Simulation summary

Formula & Space group & Functional & Formation energy from the elements [eV/atom] \\
\hline
H2TaNbS6 & R3 & PBE+D3(BJ) & -0.56 \\
GaZnHgP$_2$ & P2/m & PET-OMat-S (machine-learned potential) & 0.11 \\